Relaxed structures from a DFT study of cleavage through a sheet of Sn on Al sites in the (10-10) plane of AlN (P63mc); wurtzite structure, 1.62 Sn per nm² or 1 per 4 primitive cells of the plane, neutral cell, cut between atomic planes 1.79 Å apart, with Al and N outermost on both sides

They can include metastable forms, forms that only their symmetry keeps from distorting, and reference structures, such as a clean host or a free molecule. Many lattices were held, and may come from another functional. Learned potentials proposed many of the starting structures, and made any amorphous part.

A slab (31 Al, 32 N and 1 Sn atoms), relaxed in r2SCAN with the first 16 atoms held:
64
Lattice="6.2097 -4.9754 0 6.2097 4.9754 0 0 0 21.5" pbc="T T F"
N 6.209 -4.375 9.835
Al 3.104 -2.476 9.835
Al 6.209 -2.476 9.835
Al 9.314 -2.476 9.835
N 3.104 0.6 9.835
N 6.209 0.6 9.835
N 9.314 0.6 9.835
Al 6.209 2.499 9.835
Al 6.209 -4.964 11.628
N 3.104 -1.887 11.628
N 6.209 -1.887 11.628
N 9.314 -1.887 11.628
Al 3.104 0.011 11.628
Al 6.209 0.011 11.628
Al 9.314 0.011 11.628
N 6.209 3.088 11.628
N 3.104 -2.384 6.312
N 6.209 -2.384 6.311
N 9.314 -2.384 6.312
N 6.209 2.592 6.312
Al 6.209 -4.112 6.568
Al 3.104 0.864 6.569
Al 6.209 0.864 6.569
Al 9.314 0.864 6.569
Al 4.657 -1.793 7.029
Al 7.762 -1.793 7.029
Al 4.657 3.182 7.029
Al 7.762 3.182 7.029
N 1.552 0.099 7.104
N 4.657 0.099 7.104
N 7.762 0.099 7.104
N 10.867 0.099 7.104
N 4.657 -1.899 8.986
N 7.762 -1.899 8.986
Al 1.552 -0.028 9.019
Al 4.657 -0.03 9.019
Al 7.762 -0.03 9.019
Al 10.866 -0.028 9.019
N 4.657 3.077 8.987
N 7.761 3.077 8.987
Al 4.674 -2.489 12.506
Al 7.745 -2.489 12.506
N 1.55 0.597 12.506
N 4.656 0.6 12.5
N 7.763 0.6 12.5
N 10.868 0.597 12.506
Al 4.655 2.485 12.472
Al 7.763 2.485 12.472
N 4.61 -1.837 14.306
N 7.808 -1.837 14.306
N 4.664 3.116 14.303
N 7.754 3.116 14.303
Al 1.575 0.037 14.363
Al 4.641 0.046 14.373
Al 7.777 0.046 14.373
Al 10.843 0.037 14.363
Al 3.125 2.385 14.945
Al 6.209 2.391 14.949
Al 9.293 2.385 14.945
N 6.209 -4.448 15.134
N 6.209 0.629 15.125
N 3.101 0.639 15.159
N 9.317 0.639 15.159
Sn 6.209 -2.471 15.595

A slab (31 Al, 32 N and 1 Sn atoms, net moment 1 μB), relaxed in r2SCAN with the first 16 atoms held:
64
Lattice="6.2097 -4.9754 0 6.2097 4.9754 0 0 0 21.5" pbc="T T F"
N 6.209 -4.375 9.835
Al 3.104 -2.476 9.835
Al 6.209 -2.476 9.835
Al 9.314 -2.476 9.835
N 3.104 0.6 9.835
N 6.209 0.6 9.835
N 9.314 0.6 9.835
Al 6.209 2.499 9.835
Al 6.209 -4.964 11.628
N 3.104 -1.887 11.628
N 6.209 -1.887 11.628
N 9.314 -1.887 11.628
Al 3.104 0.011 11.628
Al 6.209 0.011 11.628
Al 9.314 0.011 11.628
N 6.209 3.088 11.628
N 3.104 -2.382 6.313
N 6.209 -2.381 6.312
N 9.314 -2.382 6.313
N 6.209 2.594 6.313
Al 6.209 -4.109 6.569
Al 3.104 0.866 6.57
Al 6.209 0.866 6.57
Al 9.314 0.866 6.57
Al 4.657 -1.791 7.029
Al 7.762 -1.791 7.029
Al 4.657 3.185 7.029
Al 7.762 3.185 7.029
N 1.552 0.102 7.105
N 4.657 0.102 7.105
N 7.762 0.102 7.105
N 10.867 0.102 7.105
N 4.657 -1.899 8.986
N 7.762 -1.899 8.986
Al 1.552 -0.028 9.019
Al 4.657 -0.029 9.019
Al 7.762 -0.029 9.019
Al 10.866 -0.028 9.019
N 4.657 3.077 8.987
N 7.762 3.077 8.987
Al 4.673 -2.489 12.503
Al 7.746 -2.489 12.503
N 1.55 0.596 12.508
N 4.656 0.599 12.5
N 7.763 0.599 12.5
N 10.868 0.596 12.508
Al 4.656 2.484 12.47
Al 7.763 2.484 12.47
N 4.612 -1.841 14.309
N 7.806 -1.841 14.309
N 4.665 3.112 14.3
N 7.754 3.112 14.3
Al 1.575 0.031 14.363
Al 4.645 0.047 14.374
Al 7.773 0.047 14.374
Al 10.844 0.031 14.363
Al 3.127 2.38 14.942
Al 6.209 2.385 14.95
Al 9.291 2.38 14.942
N 6.209 0.626 15.133
N 6.209 -4.471 15.152
N 3.1 0.635 15.157
N 9.318 0.635 15.157
Sn 6.209 -2.489 15.57

A periodic cell of the crystal with a sheet of the guest (31 Al, 32 N and 1 Sn atoms), relaxed in r2SCAN with its height free:
64
Lattice="6.2097 -4.9754 0 6.2097 4.9754 0 0 0 10.8519" pbc="T T T"
N 3.11 -1.879 0.901
N 9.309 -1.879 0.901
Al 3.096 0.023 0.904
Al 9.324 0.023 0.904
N 6.21 3.031 0.931
Al 6.21 4.918 0.934
Al 6.21 0.093 0.952
N 6.21 -1.767 1.145
N 1.54 0.602 1.816
N 4.626 0.623 1.827
N 7.793 0.623 1.827
N 10.879 0.602 1.816
Al 4.642 2.503 1.826
Al 7.777 2.503 1.826
Al 4.639 -2.467 1.862
Al 7.781 -2.467 1.862
N 4.639 -1.887 3.65
N 7.78 -1.887 3.65
Al 1.551 0.02 3.623
Al 4.652 0.012 3.618
Al 7.767 0.012 3.618
Al 10.868 0.02 3.623
N 4.661 3.098 3.615
N 7.758 3.098 3.615
N 6.21 -4.369 4.53
Al 3.088 -2.475 4.522
Al 6.21 -2.469 4.526
N 3.104 0.604 4.523
N 6.21 0.601 4.514
N 9.316 0.604 4.523
Al 3.121 2.5 4.522
Al 6.21 2.505 4.517
Al 6.21 -4.956 6.33
N 3.085 -1.884 6.3
N 6.21 -1.892 6.328
N 9.334 -1.884 6.3
Al 3.106 0.011 6.318
Al 6.21 0.012 6.315
Al 9.313 0.011 6.318
N 6.21 3.098 6.315
Al 4.629 -2.472 7.193
Al 7.791 -2.472 7.193
N 1.558 0.598 7.242
N 4.661 0.611 7.206
N 7.759 0.611 7.206
N 10.862 0.598 7.242
Al 4.661 2.496 7.209
Al 7.758 2.496 7.209
N 4.503 -1.793 8.933
N 7.917 -1.793 8.933
Al 1.58 -0.07 9.018
Al 10.839 -0.07 9.018
Al 4.633 0.081 9.018
Al 7.786 0.081 9.018
N 4.654 3.021 9.018
N 7.766 3.021 9.018
N 6.21 -4.686 9.942
Al 3.121 2.496 9.95
Al 9.298 2.496 9.95
Sn 6.21 -2.497 9.981
N 3.077 0.607 9.955
N 6.21 0.585 9.958
N 9.342 0.607 9.955
Al 6.21 2.518 9.951

A periodic cell of the crystal with a sheet of the guest (31 Al, 32 N and 1 Sn atoms, net moment 1 μB), relaxed in r2SCAN with its height free:
64
Lattice="6.2097 -4.9754 0 6.2097 4.9754 0 0 0 10.8454" pbc="T T T"
N 3.099 -1.879 0.902
N 9.306 -1.869 0.888
Al 3.09 0.022 0.899
Al 9.313 0.027 0.895
Al 6.196 0.105 0.949
N 6.206 3.037 0.918
Al 6.201 4.924 0.921
N 6.156 -1.745 1.154
Al 7.758 -2.468 1.821
N 1.532 0.596 1.809
N 4.614 0.637 1.822
N 7.783 0.626 1.821
N 10.871 0.608 1.805
Al 4.633 2.514 1.811
Al 7.767 2.507 1.823
Al 4.613 -2.463 1.872
N 7.772 -1.889 3.623
Al 1.547 0.02 3.615
Al 4.646 0.015 3.61
Al 7.762 0.011 3.608
Al 10.864 0.022 3.612
N 4.662 3.102 3.6
N 7.758 3.097 3.616
N 4.629 -1.883 3.654
N 6.205 -4.368 4.519
Al 3.087 -2.474 4.532
Al 6.206 -2.469 4.511
Al 9.327 -2.474 4.494
N 3.1 0.604 4.517
N 6.204 0.602 4.505
N 9.311 0.606 4.513
Al 6.206 2.505 4.508
Al 6.205 -4.959 6.318
N 3.103 -1.881 6.318
N 6.213 -1.893 6.312
N 9.347 -1.889 6.27
Al 3.108 0.013 6.311
Al 6.212 0.01 6.304
Al 9.314 0.009 6.303
N 6.21 3.096 6.308
Al 4.653 -2.48 7.207
Al 7.801 -2.47 7.152
N 1.554 0.599 7.23
N 4.663 0.591 7.211
N 7.76 0.626 7.183
N 10.859 0.592 7.228
Al 4.661 2.484 7.202
Al 7.762 2.503 7.2
N 7.953 -1.754 8.853
N 4.617 -1.855 8.994
Al 1.572 -0.063 9.01
Al 10.821 -0.077 9
Al 4.661 0.049 9.022
Al 7.795 0.099 8.992
N 4.654 3.012 9.007
N 7.783 3.028 9.012
N 6.177 -4.673 9.916
Al 3.111 -2.476 9.948
N 3.093 0.581 9.933
N 6.224 0.589 9.948
N 9.34 0.616 9.944
Al 3.102 2.484 9.931
Al 6.213 2.515 9.936
Sn 6.34 -2.515 10.015
